Calculated properties

Cr9S14 (chromium sulfide) (space group P6/m, hexagonal) | r²SCAN | weighted surface energy of the Wulff shape 0.51 J m-2 | area fraction of the dominant facet family in the Wulff shape 55 % | flatness of the Wulff polyhedron 1 | crystal elongation from the Wulff construction 1.51 | sphericity Ψ of the equilibrium particle shape 0.92 | formation energy E_f of 5 nm NPs -0.847 eV atom⁻¹
Ag2Ge13O24 (space group P21/c, monoclinic) | r²SCAN | weighted surface energy of the Wulff shape 0.44 J m-2 | area fraction of the dominant facet family in the Wulff shape 74 % | flatness of the Wulff polyhedron 4.63 | crystal elongation from the Wulff construction 1.26 | sphericity Ψ of the equilibrium particle shape 0.59 | formation energy E_f of 5 nm NPs -1.582 eV atom⁻¹
V4C2H (space group P-3m1), face: (1 0 4) | r²SCAN | weighted surface energy of the Wulff shape 1.56 J m-2 | area fraction of the dominant facet family in the Wulff shape 53 % | flatness of the Wulff polyhedron 2.67 | crystal elongation from the Wulff construction 1 | sphericity Ψ of the equilibrium particle shape 0.73 | formation energy E_f of 5 nm NPs -0.367 eV atom⁻¹
LiTi16Ta5C14O9 (space group Cm, monoclinic) | r²SCAN | weighted surface energy of the Wulff shape 0.60 J m-2 | area fraction of the dominant facet family in the Wulff shape 73 % | flatness of the Wulff polyhedron 6.17 | crystal elongation from the Wulff construction 1 | sphericity Ψ of the equilibrium particle shape 0.53 | formation energy E_f of 5 nm NPs -1.562 eV atom⁻¹
Ge (space group P2/m) | r2SCAN+rVV10 | weighted surface energy of the Wulff shape 1.01 J m-2 | area fraction of the dominant facet family in the Wulff shape 37 % | flatness of the Wulff polyhedron 1.47 | crystal elongation from the Wulff construction 1.06 | sphericity Ψ of the equilibrium particle shape 0.90 | formation energy E_f of 5 nm NPs 0.233 eV atom⁻¹; vs measured: Ge (Fd-3m): surface energy 1.06 J/m² ({111} implied)
perovskite CaRhO3 | r²SCAN | weighted surface energy of the Wulff shape 1.45 J m-2 | flatness of the Wulff polyhedron 1.01 | crystal elongation from the Wulff construction 1.01 | sphericity Ψ of the equilibrium particle shape 0.96 | formation energy E_f of 5 nm NPs -1.766 eV atom⁻¹
RbSc3O5 (space group R32) | r²SCAN | weighted surface energy of the Wulff shape 0.78 J m-2 | area fraction of the dominant facet family in the Wulff shape 55 % | flatness of the Wulff polyhedron 2.41 | crystal elongation from the Wulff construction 1 | sphericity Ψ of the equilibrium particle shape 0.80 | formation energy E_f of 5 nm NPs -3.309 eV atom⁻¹
SrAg2O4 (strontium silver oxide) (space group P42/mmc, tetragonal) | r²SCAN | weighted surface energy of the Wulff shape 0.71 J m-2 | area fraction of the dominant facet family in the Wulff shape 39 % | flatness of the Wulff polyhedron 1 | crystal elongation from the Wulff construction 1.53 | sphericity Ψ of the equilibrium particle shape 0.90 | formation energy E_f of 5 nm NPs -0.881 eV atom⁻¹
double perovskite barium magnesium tungstate | r²SCAN | weighted surface energy of the Wulff shape 1.18 J m-2 | area fraction of the dominant facet family in the Wulff shape 45 % | flatness of the Wulff polyhedron 1 | crystal elongation from the Wulff construction 1 | sphericity Ψ of the equilibrium particle shape 0.97 | formation energy E_f of 5 nm NPs -2.887 eV atom⁻¹
LuYO2 (lutetium yttrium oxide) (space group R-3m, rhombohedral) | r²SCAN | weighted surface energy of the Wulff shape 1.05 J m-2 | area fraction of the dominant facet family in the Wulff shape 70 % | flatness of the Wulff polyhedron 1 | crystal elongation from the Wulff construction 1.32 | sphericity Ψ of the equilibrium particle shape 0.89 | formation energy E_f of 5 nm NPs -3.005 eV atom⁻¹
monoclinic barium iridate (space group C2/m, monoclinic) | r²SCAN | weighted surface energy of the Wulff shape 0.85 J m-2 | area fraction of the dominant facet family in the Wulff shape 33 % | flatness of the Wulff polyhedron 1.01 | crystal elongation from the Wulff construction 1.33 | sphericity Ψ of the equilibrium particle shape 0.89 | formation energy E_f of 5 nm NPs -1.714 eV atom⁻¹
WMn3B4 (tungsten manganese boride) (space group Pm, monoclinic) | r²SCAN | weighted surface energy of the Wulff shape 2.82 J m-2 | area fraction of the dominant facet family in the Wulff shape 21 % | flatness of the Wulff polyhedron 1.08 | crystal elongation from the Wulff construction 1.03 | sphericity Ψ of the equilibrium particle shape 0.95 | formation energy E_f of 5 nm NPs -0.236 eV atom⁻¹
CsSc16Hf12B6S24 (space group P2/m) | r2SCAN+rVV10 | weighted surface energy of the Wulff shape 0.63 J m-2 | area fraction of the dominant facet family in the Wulff shape 71 % | flatness of the Wulff polyhedron 4.33 | crystal elongation from the Wulff construction 1.02 | sphericity Ψ of the equilibrium particle shape 0.63 | formation energy E_f of 5 nm NPs -1.682 eV atom⁻¹
Ca2MgCo2Si2 (calcium magnesium cobalt silicide) (space group I4/mmm, tetragonal) | r2SCAN+rVV10 | weighted surface energy of the Wulff shape 1.21 J m-2 | area fraction of the dominant facet family in the Wulff shape 32 % | flatness of the Wulff polyhedron 1.69 | crystal elongation from the Wulff construction 1 | sphericity Ψ of the equilibrium particle shape 0.91 | formation energy E_f of 5 nm NPs -0.240 eV atom⁻¹
Nd7B8C8Te2SeS2 (space group P1, triclinic) | r2SCAN+rVV10 | weighted surface energy of the Wulff shape 0.63 J m-2 | area fraction of the dominant facet family in the Wulff shape 70 % | flatness of the Wulff polyhedron 5.1 | crystal elongation from the Wulff construction 1.01 | sphericity Ψ of the equilibrium particle shape 0.61 | formation energy E_f of 5 nm NPs -0.836 eV atom⁻¹
Ti8Pt8GaGe4Si3 (space group I-4m2, tetragonal) | r²SCAN | weighted surface energy of the Wulff shape 1.87 J m-2 | flatness of the Wulff polyhedron 1 | crystal elongation from the Wulff construction 1 | sphericity Ψ of the equilibrium particle shape 0.93 | formation energy E_f of 5 nm NPs -0.722 eV atom⁻¹
NaLiLa4Co2Zn2B2 (space group P4mm, tetragonal) | r2SCAN+rVV10 | weighted surface energy of the Wulff shape 0.64 J m-2 | area fraction of the dominant facet family in the Wulff shape 61 % | flatness of the Wulff polyhedron 3.44 | crystal elongation from the Wulff construction 1 | sphericity Ψ of the equilibrium particle shape 0.73 | formation energy E_f of 5 nm NPs -0.106 eV atom⁻¹
Li7Be4Mo9Si14N36 (space group Amm2, orthorhombic) | r2SCAN+rVV10 | weighted surface energy of the Wulff shape 1.05 J m-2 | area fraction of the dominant facet family in the Wulff shape 77 % | flatness of the Wulff polyhedron 6.05 | crystal elongation from the Wulff construction 1.04 | sphericity Ψ of the equilibrium particle shape 0.56 | formation energy E_f of 5 nm NPs -1.049 eV atom⁻¹
K2B3N4H (space group P21/c) | r²SCAN | weighted surface energy of the Wulff shape 0.52 J m-2 | area fraction of the dominant facet family in the Wulff shape 39 % | flatness of the Wulff polyhedron 1.51 | crystal elongation from the Wulff construction 2.31 | sphericity Ψ of the equilibrium particle shape 0.76 | formation energy E_f of 5 nm NPs -0.886 eV atom⁻¹
Zr3Ta6PbSnC7 (space group P3m1) | r²SCAN | weighted surface energy of the Wulff shape 0.73 J m-2 | area fraction of the dominant facet family in the Wulff shape 77 % | flatness of the Wulff polyhedron 6.58 | crystal elongation from the Wulff construction 1 | sphericity Ψ of the equilibrium particle shape 0.53 | formation energy E_f of 5 nm NPs -0.555 eV atom⁻¹
cadmium sulfide (space group C2/m, monoclinic) | r2SCAN+rVV10 | weighted surface energy of the Wulff shape 0.43 J m-2 | area fraction of the dominant facet family in the Wulff shape 37 % | flatness of the Wulff polyhedron 1.2 | crystal elongation from the Wulff construction 1.19 | sphericity Ψ of the equilibrium particle shape 0.86 | formation energy E_f of 5 nm NPs -0.612 eV atom⁻¹
V7Te (vanadium telluride) (space group F4132, cubic) | r²SCAN | weighted surface energy of the Wulff shape 2.17 J m-2 | area fraction of the dominant facet family in the Wulff shape 43 % | flatness of the Wulff polyhedron 1 | crystal elongation from the Wulff construction 1 | sphericity Ψ of the equilibrium particle shape 0.97 | formation energy E_f of 5 nm NPs 0.111 eV atom⁻¹
Y5Zr16N24 (yttrium zirconium nitride) (space group P-3m1, trigonal) | r²SCAN | weighted surface energy of the Wulff shape 1.10 J m-2 | area fraction of the dominant facet family in the Wulff shape 39 % | flatness of the Wulff polyhedron 2.24 | crystal elongation from the Wulff construction 1 | sphericity Ψ of the equilibrium particle shape 0.78 | formation energy E_f of 5 nm NPs -1.694 eV atom⁻¹
Pt-In compound Pt4In (space group P4/m, tetragonal) | r²SCAN | weighted surface energy of the Wulff shape 1.49 J m-2 | area fraction of the dominant facet family in the Wulff shape 73 % | flatness of the Wulff polyhedron 1 | crystal elongation from the Wulff construction 1.01 | sphericity Ψ of the equilibrium particle shape 0.91 | formation energy E_f of 5 nm NPs -0.134 eV atom⁻¹